Relaxed structures from a DFT study of Lu in place of Al at the 180° domain wall on (10-10) in wurtzite AlN

They can include metastable forms and reference structures, such as a clean host or a free molecule. Learned potentials proposed many of the starting structures, and made any amorphous part.

The defect with the wall at one place (Al215LuN216), relaxed in r2SCAN+rVV10:
432
Lattice="14.9181 0 0 0 12.4148 0 -0.0006 1.5534 24.2525" pbc="T T T"
N 2.724 2.243 0.942
Al 4.643 2.243 0.948
N 7.695 2.243 0.942
Al 9.615 2.242 0.947
N 12.667 2.243 0.94
Al 14.587 2.243 0.945
N 2.724 5.346 0.94
Al 4.643 5.346 0.947
N 7.695 5.346 0.941
Al 9.614 5.346 0.946
N 12.666 5.346 0.938
Al 14.586 5.347 0.942
N 2.724 8.45 0.941
Al 4.643 8.45 0.947
N 12.667 8.45 0.939
Al 14.587 8.449 0.944
N 7.695 8.45 0.941
Al 9.615 8.45 0.947
N 2.724 11.554 0.942
Al 4.643 11.554 0.948
N 7.695 11.554 0.941
Al 9.615 11.554 0.947
N 12.667 11.554 0.94
Al 14.587 11.554 0.945
N 0.253 0.691 1.809
Al 2.141 0.691 1.803
N 5.226 0.691 1.815
Al 7.113 0.691 1.804
N 10.198 0.691 1.814
Al 12.085 0.691 1.802
N 0.253 3.796 1.808
Al 2.141 3.795 1.801
N 5.226 3.795 1.814
Al 7.114 3.795 1.803
N 10.197 3.795 1.814
Al 12.084 3.795 1.801
N 0.253 6.896 1.808
Al 2.141 6.897 1.801
N 5.226 6.898 1.814
Al 7.114 6.898 1.803
N 10.197 6.898 1.814
Al 12.084 6.898 1.801
N 0.253 10.001 1.809
Al 2.141 10.002 1.802
N 5.226 10.002 1.814
Al 7.113 10.002 1.804
N 10.198 10.002 1.814
Al 12.085 10.002 1.801
N 2.731 0.692 3.6
Al 4.626 0.691 3.607
N 7.704 0.691 3.602
Al 9.598 0.691 3.607
N 12.676 0.692 3.6
Al 14.571 0.693 3.601
N 2.732 3.797 3.598
Al 4.626 3.795 3.607
N 7.704 3.795 3.602
Al 9.598 3.795 3.607
N 12.675 3.796 3.598
Al 14.57 3.799 3.598
N 2.732 6.896 3.598
Al 4.626 6.897 3.607
N 7.703 6.898 3.602
Al 9.598 6.898 3.607
N 12.675 6.897 3.598
Al 14.57 6.894 3.598
N 2.731 10.001 3.6
Al 4.626 10.001 3.607
N 7.703 10.002 3.602
Al 9.598 10.002 3.607
N 12.676 10.001 3.599
Al 14.571 10 3.6
N 0.245 2.25 4.48
Al 2.144 2.246 4.49
N 5.218 2.244 4.496
Al 7.116 2.243 4.494
N 10.188 2.243 4.496
Al 12.086 2.244 4.49
N 0.244 5.346 4.493
Al 2.143 5.346 4.493
N 5.218 5.346 4.498
Al 7.116 5.346 4.495
N 10.189 5.346 4.498
Al 12.087 5.346 4.494
N 0.245 8.443 4.48
Al 2.144 8.447 4.49
N 5.218 8.449 4.496
Al 7.116 8.45 4.494
N 10.188 8.449 4.496
Al 12.086 8.449 4.49
N 0.244 11.554 4.484
Al 2.143 11.554 4.492
N 5.217 11.554 4.496
Al 7.115 11.554 4.495
N 10.19 11.554 4.497
Al 12.089 11.554 4.492
N 2.733 2.249 6.281
Al 4.629 2.245 6.287
N 7.703 2.245 6.288
Al 9.599 2.245 6.288
N 12.672 2.247 6.282
Al 14.57 2.257 6.265
N 2.73 5.347 6.286
Al 4.627 5.347 6.289
N 7.703 5.347 6.289
Al 9.599 5.347 6.29
N 12.674 5.347 6.287
Al 14.572 5.347 6.286
N 2.733 8.444 6.281
Al 4.629 8.448 6.287
N 7.703 8.449 6.288
Al 9.599 8.448 6.288
N 12.672 8.446 6.282
Al 14.57 8.437 6.265
N 2.729 11.554 6.286
Al 4.627 11.554 6.288
N 7.703 11.554 6.287
Al 9.599 11.554 6.288
N 12.675 11.554 6.286
Al 14.576 11.554 6.274
N 0.245 0.712 7.135
N 0.245 9.981 7.135
Al 2.142 0.698 7.172
N 5.218 0.692 7.179
Al 7.112 0.692 7.179
N 10.185 0.693 7.183
Al 12.083 0.693 7.175
N 0.242 3.796 7.179
Al 2.141 3.796 7.181
N 5.216 3.796 7.185
Al 7.113 3.796 7.183
N 10.188 3.795 7.186
Al 12.085 3.795 7.181
N 0.242 6.897 7.179
Al 2.141 6.898 7.181
N 5.216 6.897 7.185
Al 7.113 6.897 7.183
N 10.188 6.898 7.186
Al 12.085 6.898 7.181
Al 2.142 9.995 7.172
N 5.218 10.002 7.179
Al 7.112 10.002 7.179
N 10.185 10 7.183
Al 12.083 10 7.175
Al 14.577 0.71 8.915
Al 14.577 9.983 8.915
N 2.75 0.71 8.962
Al 4.639 0.7 8.973
N 7.688 0.693 8.975
Al 9.583 0.695 8.973
N 12.672 0.691 8.97
N 2.727 3.797 8.975
Al 4.626 3.797 8.978
N 7.703 3.797 8.975
Al 9.6 3.795 8.979
N 12.673 3.794 8.975
Al 14.574 3.795 8.973
N 2.727 6.896 8.975
Al 4.626 6.896 8.978
N 7.703 6.897 8.975
Al 9.6 6.898 8.979
N 12.673 6.9 8.975
Al 14.574 6.898 8.973
N 2.75 9.984 8.962
Al 4.639 9.993 8.973
N 7.688 10 8.975
Al 9.583 9.998 8.973
N 12.672 10.003 8.97
N 0.316 11.554 9.646
Al 2.175 11.554 9.811
Al 12.035 11.554 9.843
N 0.24 2.239 9.874
Al 2.144 2.244 9.87
N 5.22 2.249 9.872
Al 7.108 2.248 9.865
N 10.181 2.241 9.877
Al 12.079 2.242 9.866
N 0.239 5.347 9.869
Al 2.137 5.347 9.869
N 5.216 5.347 9.875
Al 7.111 5.347 9.867
N 10.187 5.347 9.874
Al 12.081 5.347 9.865
Al 2.144 8.449 9.87
N 5.22 8.444 9.872
Al 7.108 8.445 9.865
N 0.24 8.454 9.874
N 10.181 8.453 9.877
Al 12.079 8.452 9.866
N 5.198 11.554 9.879
Al 7.102 11.554 9.871
N 10.15 11.554 9.858
N 7.692 2.246 11.661
N 12.675 2.245 11.663
N 2.76 2.264 11.658
Al 4.639 2.254 11.671
Al 9.576 2.25 11.675
Al 14.568 2.302 11.685
N 2.743 5.347 11.661
Al 4.627 5.347 11.675
N 7.71 5.347 11.661
Al 9.596 5.347 11.674
N 12.672 5.347 11.659
Al 14.561 5.347 11.668
N 2.76 8.43 11.658
Al 4.639 8.44 11.671
N 7.692 8.448 11.661
Al 9.576 8.443 11.675
N 12.675 8.449 11.663
Al 14.568 8.392 11.685
N 2.669 11.554 11.67
Al 4.595 11.554 11.676
N 7.7 11.554 11.662
Al 9.597 11.554 11.676
N 12.497 11.554 11.661
Lu 14.632 11.554 11.68
N 0.236 3.834 12.544
Al 2.154 3.804 12.535
N 5.213 3.8 12.545
Al 7.127 3.8 12.535
N 10.171 3.796 12.542
Al 12.09 3.798 12.533
N 0.236 6.86 12.544
Al 2.154 6.89 12.535
N 5.213 6.894 12.545
Al 7.127 6.894 12.535
N 10.171 6.898 12.542
Al 12.09 6.896 12.534
N 5.187 10.005 12.543
Al 7.121 10.005 12.533
Al 12.035 9.982 12.537
N 5.187 13.104 12.543
Al 7.121 13.104 12.533
Al 12.035 13.127 12.536
Al 2.199 9.951 12.577
N 10.129 9.987 12.558
N 10.129 13.122 12.558
Al 2.199 13.157 12.577
N 0.314 0.892 12.652
N 0.314 9.802 12.652
Al 0.334 3.798 14.423
N 2.256 3.792 14.416
Al 5.313 3.8 14.422
N 7.232 3.798 14.414
Al 10.277 3.795 14.423
N 12.198 3.795 14.411
Al 0.334 6.896 14.423
N 2.256 6.902 14.416
Al 5.313 6.894 14.422
N 7.232 6.896 14.414
Al 10.277 6.899 14.423
N 12.198 6.899 14.411
Al 5.303 9.999 14.426
N 7.222 10 14.412
Al 10.26 10.001 14.433
N 12.185 10 14.412
Al 5.303 13.11 14.426
N 7.222 13.109 14.412
Al 10.26 13.108 14.433
N 12.185 13.109 14.412
Al 0.385 9.964 14.482
N 2.305 10.004 14.456
Al 0.385 13.145 14.482
N 2.305 13.106 14.456
Al 7.805 2.245 15.28
N 9.692 2.248 15.297
Al 12.781 2.243 15.28
Al 2.854 2.257 15.3
N 4.738 2.252 15.298
N 14.669 2.263 15.326
Al 2.835 5.347 15.28
N 4.724 5.347 15.293
Al 7.813 5.347 15.28
N 9.699 5.347 15.292
Al 12.782 5.347 15.278
N 14.67 5.347 15.297
Al 2.854 8.438 15.3
N 4.737 8.442 15.298
Al 7.805 8.449 15.28
N 9.692 8.446 15.297
N 14.67 8.431 15.326
Al 12.781 8.451 15.28
Al 2.867 11.555 15.311
N 4.748 11.555 15.303
Al 7.797 11.555 15.279
N 9.685 11.555 15.297
Al 12.786 11.555 15.265
N 14.685 11.555 15.281
N 2.25 2.249 17.093
Al 5.329 2.246 17.092
N 7.222 2.244 17.081
Al 10.296 2.245 17.088
N 12.19 2.245 17.08
Al 0.353 2.255 17.107
Al 0.35 5.347 17.09
N 2.247 5.347 17.081
Al 5.325 5.347 17.086
N 7.22 5.347 17.078
Al 10.297 5.347 17.085
N 12.192 5.347 17.078
Al 0.353 8.44 17.107
N 2.25 8.446 17.093
Al 5.329 8.449 17.092
Al 10.296 8.449 17.088
N 12.19 8.45 17.08
N 7.222 8.451 17.081
Al 0.353 11.555 17.091
N 2.249 11.555 17.096
Al 5.333 11.555 17.095
N 7.223 11.555 17.083
Al 10.298 11.555 17.085
N 12.196 11.555 17.07
Al 2.837 3.8 17.981
N 4.735 3.797 17.979
Al 7.808 3.796 17.973
N 9.706 3.797 17.977
Al 12.779 3.796 17.973
N 14.677 3.802 17.989
Al 2.837 6.895 17.98
N 4.735 6.897 17.979
Al 7.808 6.898 17.973
N 9.706 6.897 17.977
Al 12.779 6.898 17.973
N 14.677 6.893 17.989
Al 2.837 10 17.982
N 4.735 10.002 17.979
Al 7.811 10.003 17.974
N 9.708 10.003 17.976
Al 12.779 10.003 17.969
N 14.679 10.002 17.978
Al 2.837 13.109 17.982
N 4.735 13.108 17.979
Al 7.811 13.107 17.974
N 9.708 13.106 17.976
Al 12.779 13.107 17.969
N 14.679 13.107 17.979
Al 0.348 3.798 19.777
N 2.247 3.797 19.773
Al 5.322 3.796 19.772
N 7.22 3.796 19.767
Al 10.293 3.796 19.77
N 12.191 3.796 19.767
Al 0.348 6.896 19.777
N 2.247 6.897 19.773
Al 5.322 6.898 19.772
N 7.22 6.899 19.767
Al 10.293 6.899 19.77
N 12.191 6.899 19.767
Al 0.348 10.003 19.773
N 2.246 10.002 19.773
Al 5.322 10.002 19.772
N 7.22 10.003 19.767
Al 10.294 10.003 19.769
N 12.193 10.004 19.764
Al 0.348 13.107 19.773
N 2.246 13.108 19.773
Al 5.322 13.107 19.772
N 7.22 13.107 19.767
Al 10.294 13.107 19.769
N 12.193 13.106 19.764
Al 2.838 2.245 20.66
N 4.734 2.244 20.664
Al 7.811 2.244 20.656
N 9.706 2.244 20.662
Al 12.783 2.244 20.654
N 14.678 2.244 20.664
Al 2.839 5.347 20.661
N 4.734 5.347 20.665
Al 7.811 5.347 20.656
N 9.705 5.347 20.663
Al 12.782 5.347 20.656
N 14.677 5.347 20.669
Al 2.838 8.45 20.659
N 4.734 8.451 20.663
Al 7.811 8.451 20.656
N 9.706 8.451 20.661
Al 12.783 8.451 20.654
N 14.678 8.451 20.663
Al 2.838 11.555 20.659
N 4.734 11.555 20.663
Al 7.811 11.555 20.656
N 9.706 11.555 20.661
Al 12.783 11.555 20.654
N 14.678 11.555 20.663
N 7.212 2.244 22.449
N 12.183 2.244 22.448
N 7.212 5.347 22.45
N 12.182 5.347 22.449
N 7.212 8.451 22.449
N 12.183 8.452 22.447
N 7.212 11.555 22.449
N 12.183 11.555 22.447
Al 0.35 2.244 22.461
N 2.238 2.244 22.452
Al 5.324 2.244 22.461
Al 10.296 2.244 22.46
Al 0.351 5.347 22.463
N 2.239 5.348 22.453
Al 5.325 5.348 22.462
Al 10.295 5.348 22.46
Al 0.351 8.452 22.46
N 2.238 8.451 22.451
Al 5.324 8.451 22.461
Al 10.296 8.452 22.459
Al 0.351 11.555 22.46
N 2.238 11.555 22.451
Al 5.324 11.555 22.461
Al 10.296 11.555 22.459
Al 2.822 3.796 23.318
N 4.742 3.796 23.323
Al 7.794 3.796 23.317
N 9.714 3.795 23.322
Al 12.766 3.796 23.315
N 14.686 3.795 23.322
Al 2.823 6.9 23.317
N 4.743 6.9 23.323
Al 7.794 6.9 23.316
N 9.714 6.9 23.322
Al 12.765 6.9 23.314
N 14.685 6.9 23.32
Al 2.822 10.003 23.317
N 4.742 10.003 23.323
Al 7.794 10.003 23.316
N 9.714 10.003 23.322
Al 12.766 10.003 23.314
N 14.686 10.003 23.32
Al 2.822 13.107 23.317
N 4.742 13.107 23.323
Al 7.794 13.107 23.316
N 9.714 13.107 23.322
Al 12.766 13.107 23.315
N 14.686 13.107 23.321

The defect with the wall at one place (Al215LuN216), relaxed in r2SCAN+rVV10:
432
Lattice="14.9181 0 0 0 12.4148 0 -0.0006 1.5534 24.2525" pbc="T T T"
N 2.724 2.243 0.941
Al 4.644 2.243 0.947
N 7.696 2.242 0.941
Al 9.615 2.242 0.947
N 12.667 2.243 0.941
Al 14.587 2.243 0.946
N 2.725 5.346 0.94
Al 4.644 5.346 0.947
N 7.695 5.346 0.941
Al 9.615 5.346 0.946
N 12.667 5.346 0.939
Al 14.587 5.347 0.943
N 2.724 8.45 0.941
Al 4.643 8.45 0.947
N 7.696 8.45 0.941
Al 9.615 8.45 0.947
N 12.667 8.45 0.94
Al 14.587 8.449 0.945
N 2.724 11.554 0.941
Al 4.644 11.553 0.947
N 7.695 11.554 0.941
Al 9.615 11.553 0.947
N 12.668 11.554 0.94
Al 14.588 11.553 0.945
N 0.254 0.691 1.809
Al 2.141 0.691 1.802
N 5.227 0.691 1.814
Al 7.114 0.691 1.804
N 10.198 0.691 1.814
Al 12.086 0.691 1.802
N 0.254 3.796 1.808
Al 2.142 3.795 1.801
N 5.227 3.795 1.813
Al 7.114 3.795 1.803
N 10.197 3.795 1.813
Al 12.085 3.795 1.801
N 0.254 6.896 1.808
Al 2.142 6.897 1.801
N 5.227 6.898 1.813
Al 7.114 6.898 1.803
N 10.198 6.898 1.814
Al 12.085 6.898 1.801
N 0.254 10.001 1.809
Al 2.141 10.001 1.802
N 5.227 10.002 1.814
Al 7.114 10.002 1.804
N 10.198 10.002 1.814
Al 12.086 10.002 1.802
N 2.732 0.692 3.6
Al 4.627 0.691 3.607
N 7.705 0.691 3.602
Al 9.599 0.691 3.607
N 12.677 0.692 3.6
Al 14.572 0.693 3.601
N 2.733 3.797 3.598
Al 4.628 3.795 3.606
N 7.705 3.795 3.602
Al 9.599 3.795 3.607
N 12.676 3.796 3.599
Al 14.571 3.799 3.598
N 2.733 6.896 3.598
Al 4.628 6.897 3.606
N 7.705 6.898 3.602
Al 9.599 6.897 3.607
N 12.676 6.896 3.599
Al 14.571 6.894 3.598
N 2.732 10.001 3.6
Al 4.627 10.001 3.607
N 7.705 10.002 3.602
Al 9.599 10.002 3.607
N 12.677 10.001 3.6
Al 14.572 10 3.601
Al 2.145 2.246 4.489
N 5.22 2.244 4.495
Al 7.118 2.244 4.495
N 10.19 2.244 4.496
Al 12.087 2.244 4.491
N 0.246 2.25 4.48
N 0.245 5.346 4.494
Al 2.145 5.346 4.493
N 5.219 5.346 4.497
Al 7.117 5.346 4.496
N 10.19 5.346 4.498
Al 12.089 5.346 4.495
N 0.246 8.443 4.48
Al 2.145 8.447 4.489
N 5.22 8.449 4.495
Al 7.118 8.449 4.495
N 10.19 8.449 4.496
Al 12.087 8.448 4.491
N 0.246 11.554 4.484
Al 2.144 11.554 4.491
N 5.218 11.554 4.496
Al 7.117 11.554 4.495
N 10.191 11.554 4.497
Al 12.091 11.554 4.493
N 2.735 2.249 6.28
Al 4.63 2.245 6.287
N 7.704 2.245 6.288
Al 9.601 2.245 6.288
N 12.673 2.247 6.283
Al 14.571 2.257 6.265
N 2.731 5.347 6.286
Al 4.629 5.346 6.289
N 7.704 5.347 6.289
Al 9.601 5.346 6.291
N 12.676 5.347 6.288
Al 14.574 5.347 6.287
N 2.735 8.444 6.28
Al 4.63 8.448 6.287
N 7.704 8.448 6.288
Al 9.601 8.448 6.288
N 12.673 8.446 6.283
Al 14.571 8.436 6.265
N 2.731 11.554 6.286
Al 4.629 11.554 6.288
N 7.705 11.554 6.288
Al 9.601 11.554 6.288
N 12.677 11.554 6.287
Al 14.578 11.554 6.274
N 0.247 0.713 7.134
N 0.247 9.98 7.134
Al 2.145 0.699 7.171
N 5.221 0.692 7.178
Al 7.115 0.692 7.18
N 10.187 0.693 7.183
Al 12.085 0.693 7.177
N 0.244 3.796 7.181
Al 2.143 3.796 7.181
N 5.218 3.796 7.185
Al 7.116 3.796 7.185
N 10.19 3.795 7.186
Al 12.087 3.795 7.184
N 0.244 6.897 7.181
Al 2.143 6.897 7.181
N 5.218 6.897 7.185
Al 7.116 6.897 7.185
N 10.19 6.898 7.186
Al 12.087 6.898 7.184
Al 2.145 9.995 7.171
N 5.221 10.001 7.178
Al 7.115 10.001 7.18
N 10.187 10 7.183
Al 12.085 10 7.177
Al 14.578 0.711 8.912
Al 14.578 9.982 8.912
N 2.754 0.711 8.96
Al 4.642 0.701 8.971
N 7.689 0.693 8.976
Al 9.584 0.696 8.972
N 12.674 0.691 8.972
N 2.729 3.798 8.974
Al 4.628 3.798 8.977
N 7.705 3.797 8.977
Al 9.602 3.795 8.978
N 12.675 3.793 8.977
Al 14.575 3.795 8.974
N 2.729 6.896 8.974
Al 4.628 6.896 8.977
N 7.705 6.897 8.977
Al 9.602 6.898 8.978
N 12.676 6.9 8.977
Al 14.575 6.898 8.974
N 2.754 9.983 8.96
Al 4.642 9.993 8.971
N 7.689 10 8.976
Al 9.584 9.998 8.972
N 12.674 10.003 8.972
N 0.321 11.554 9.639
Al 2.181 11.554 9.81
Al 12.038 11.554 9.85
N 0.244 2.238 9.877
Al 2.149 2.245 9.872
N 5.222 2.249 9.872
Al 7.113 2.248 9.871
N 10.184 2.241 9.876
Al 12.085 2.241 9.874
N 0.242 5.347 9.873
Al 2.142 5.347 9.874
N 5.218 5.347 9.875
Al 7.115 5.347 9.873
N 10.189 5.347 9.874
Al 12.086 5.347 9.872
Al 2.149 8.449 9.872
N 5.222 8.444 9.872
Al 7.113 8.445 9.871
N 0.244 8.456 9.877
N 10.184 8.452 9.876
Al 12.085 8.452 9.874
N 5.202 11.554 9.879
Al 7.109 11.554 9.877
N 10.151 11.554 9.855
N 7.689 2.246 11.667
N 12.673 2.244 11.669
N 2.754 2.264 11.659
Al 4.643 2.253 11.666
Al 9.584 2.25 11.669
Al 14.578 2.299 11.684
N 2.737 5.347 11.665
Al 4.632 5.347 11.67
N 7.703 5.347 11.666
Al 9.601 5.347 11.669
N 12.669 5.347 11.665
Al 14.569 5.347 11.667
N 2.754 8.43 11.659
Al 4.643 8.441 11.666
N 7.689 8.448 11.667
Al 9.584 8.443 11.669
N 12.673 8.449 11.669
Al 14.578 8.395 11.684
N 2.659 11.554 11.668
Al 4.601 11.554 11.67
N 7.7 11.554 11.668
Al 9.61 11.554 11.67
N 12.494 11.554 11.666
Lu 14.639 11.555 11.667
N 0.247 3.832 12.574
Al 2.141 3.804 12.561
N 5.22 3.799 12.57
Al 7.111 3.799 12.562
N 10.184 3.796 12.565
Al 12.079 3.798 12.56
N 0.247 6.862 12.574
Al 2.141 6.89 12.561
N 5.22 6.894 12.57
Al 7.111 6.895 12.562
N 10.184 6.897 12.565
Al 12.079 6.896 12.56
Al 2.178 9.95 12.594
N 5.201 10.006 12.565
Al 7.106 10.006 12.558
N 10.15 9.986 12.576
Al 12.034 9.984 12.57
N 5.201 13.103 12.565
Al 7.106 13.103 12.558
N 10.151 13.123 12.576
Al 12.034 13.125 12.57
Al 2.178 13.159 12.594
N 0.32 0.887 12.686
N 0.32 9.807 12.685
N 2.736 3.795 14.359
Al 4.625 3.797 14.368
N 7.711 3.797 14.355
Al 9.598 3.797 14.367
N 12.682 3.796 14.353
Al 14.573 3.803 14.375
N 2.735 6.899 14.359
Al 4.625 6.897 14.368
N 7.711 6.897 14.355
Al 9.598 6.897 14.367
N 12.682 6.898 14.353
Al 14.573 6.891 14.375
N 2.759 9.997 14.384
Al 4.638 10.001 14.379
N 7.697 10.001 14.357
Al 9.582 9.999 14.373
N 12.68 9.999 14.355
Al 14.573 9.961 14.418
N 2.759 13.112 14.384
Al 4.638 13.108 14.379
N 7.697 13.108 14.357
Al 9.582 13.11 14.373
N 12.68 13.11 14.355
Al 14.573 13.148 14.418
Al 2.152 2.25 15.242
N 5.212 2.25 15.234
Al 7.127 2.248 15.227
N 10.176 2.245 15.234
Al 12.096 2.248 15.227
N 0.233 5.347 15.245
Al 2.152 5.347 15.23
N 5.207 5.347 15.233
Al 7.127 5.347 15.225
N 10.182 5.347 15.231
Al 12.101 5.347 15.225
Al 2.152 8.444 15.242
N 5.212 8.444 15.234
Al 7.127 8.446 15.227
N 10.176 8.449 15.234
Al 12.096 8.446 15.227
N 0.234 11.555 15.23
Al 2.162 11.555 15.231
N 5.214 11.555 15.237
Al 7.127 11.555 15.229
N 10.174 11.554 15.228
Al 12.097 11.555 15.221
N 0.231 2.273 15.28
N 0.231 8.421 15.28
N 2.26 2.246 17.119
Al 5.309 2.245 17.113
N 7.229 2.244 17.105
Al 10.279 2.245 17.112
N 12.199 2.245 17.105
Al 0.341 2.254 17.14
Al 0.335 5.347 17.121
N 2.256 5.347 17.109
Al 5.309 5.347 17.111
N 7.228 5.347 17.103
Al 10.28 5.347 17.11
N 12.201 5.347 17.103
Al 0.341 8.441 17.14
N 2.26 8.449 17.119
Al 5.309 8.449 17.113
Al 10.279 8.45 17.112
N 12.199 8.449 17.105
N 7.229 8.45 17.105
Al 0.337 11.555 17.116
N 2.254 11.555 17.11
Al 5.311 11.555 17.114
N 7.231 11.555 17.106
Al 10.279 11.555 17.108
N 12.2 11.555 17.1
Al 2.841 3.798 17.975
N 4.728 3.797 17.981
Al 7.81 3.796 17.967
N 9.697 3.797 17.979
Al 12.782 3.797 17.97
N 14.668 3.802 17.996
Al 2.841 6.896 17.974
N 4.728 6.898 17.981
Al 7.81 6.898 17.967
N 9.697 6.898 17.979
Al 12.782 6.898 17.97
N 14.668 6.892 17.996
Al 2.84 10.004 17.972
N 4.727 10.003 17.979
Al 7.811 10.002 17.967
N 9.698 10.003 17.977
Al 12.781 10.002 17.966
N 14.67 10.003 17.984
Al 2.84 13.106 17.972
N 4.727 13.106 17.98
Al 7.811 13.107 17.967
N 9.698 13.106 17.977
Al 12.781 13.107 17.966
N 14.67 13.106 17.984
Al 0.35 3.799 19.785
N 2.247 3.797 19.772
Al 5.324 3.796 19.775
N 7.219 3.796 19.766
Al 10.294 3.796 19.774
N 12.189 3.796 19.768
Al 0.35 6.896 19.785
N 2.247 6.898 19.772
Al 5.324 6.899 19.775
N 7.219 6.899 19.766
Al 10.294 6.899 19.774
N 12.189 6.899 19.768
Al 0.35 10.004 19.778
N 2.246 10.004 19.77
Al 5.323 10.003 19.774
N 7.219 10.003 19.766
Al 10.295 10.003 19.773
N 12.191 10.003 19.765
Al 0.35 13.106 19.778
N 2.246 13.106 19.77
Al 5.324 13.107 19.775
N 7.219 13.107 19.766
Al 10.295 13.107 19.773
N 12.191 13.107 19.765
Al 2.837 2.244 20.657
N 4.733 2.244 20.662
Al 7.809 2.244 20.654
N 9.705 2.243 20.661
Al 12.781 2.244 20.654
N 14.677 2.243 20.665
Al 2.838 5.347 20.659
N 4.734 5.347 20.663
Al 7.809 5.347 20.654
N 9.704 5.347 20.662
Al 12.78 5.347 20.656
N 14.676 5.347 20.671
Al 2.837 8.451 20.656
N 4.733 8.451 20.662
Al 7.809 8.451 20.654
N 9.704 8.451 20.661
Al 12.781 8.451 20.654
N 14.677 8.452 20.664
Al 2.837 11.555 20.657
N 4.733 11.555 20.662
Al 7.809 11.555 20.654
N 9.705 11.555 20.661
Al 12.781 11.555 20.654
N 14.677 11.555 20.664
N 7.211 2.244 22.449
N 12.183 2.244 22.449
N 7.212 5.347 22.449
N 12.182 5.347 22.45
N 7.211 8.451 22.448
N 12.182 8.452 22.448
N 7.211 11.555 22.449
N 12.183 11.555 22.448
Al 0.351 2.243 22.462
N 2.238 2.244 22.451
Al 5.324 2.244 22.461
Al 10.296 2.244 22.46
Al 0.351 5.347 22.465
N 2.239 5.347 22.453
Al 5.325 5.347 22.462
Al 10.295 5.347 22.461
Al 0.351 8.452 22.461
N 2.238 8.451 22.45
Al 5.324 8.451 22.46
Al 10.295 8.451 22.46
Al 0.351 11.555 22.462
N 2.238 11.555 22.451
Al 5.324 11.555 22.461
Al 10.295 11.555 22.46
Al 2.822 3.795 23.317
N 4.742 3.795 23.323
Al 7.794 3.796 23.316
N 9.713 3.795 23.322
Al 12.766 3.795 23.315
N 14.686 3.795 23.323
Al 2.823 6.9 23.316
N 4.743 6.9 23.322
Al 7.794 6.9 23.316
N 9.713 6.9 23.321
Al 12.765 6.9 23.314
N 14.685 6.9 23.32
Al 2.822 10.003 23.316
N 4.742 10.003 23.322
Al 7.794 10.003 23.316
N 9.714 10.003 23.322
Al 12.766 10.003 23.315
N 14.686 10.003 23.321
Al 2.822 13.107 23.317
N 4.742 13.107 23.322
Al 7.794 13.107 23.316
N 9.714 13.107 23.322
Al 12.766 13.107 23.315
N 14.686 13.107 23.322
